Simulation summary

formula	symmetry	system	experiment	theory	remark	result
Ru4Pb4O13	#119	neutral vacant O site (site 1 of 3), 42-atom cell	-	r2SCAN	-	DOS within ~0.4 eV of E_F 0.530 states/eV per atom
L12 MnNi3	#221	-	ordered moment = 3.2 μB (for Mn, ordered alloy)	optB88-vdW	-	DOS within ~0.4 eV of E_F 1.020 states/eV per atom; spin polarization P close to the Fermi level 15.48 %; maximum spin magnetic moment on a single atom 3.105 Bohr magnetons
TaMoS4	#187	substitutional Cl impurity at the S site (next to 3 Ta), under -1% of biaxial strain in the (0001) plane, 25% Cl	-	rSCAN	doubtful: the average over energy may be far from the value at the Fermi level itself, and can even change the other way	DOS within ~0.4 eV of E_F 0.042 states/eV per atom
LaIrSi3	#107	neutral vacant Ir site, 25-atom cell	-	PBE	-	DOS within ~0.4 eV of E_F 0.353 states/eV per atom